Simulation summary

crystal  case  functional  minimum center–ligand bond length r(Ru–Br) [Å]  longest Ru–Br distance from the central atom to a ligand [Å]  minimum Br-Ru-Br angle [degrees]  maximum bond angle θ(Br-Ru-Br) [degrees]
gaseous RuBr3  name: ruthenium tribromide  ωB97X-D3(BJ)  2.290  2.331  105  150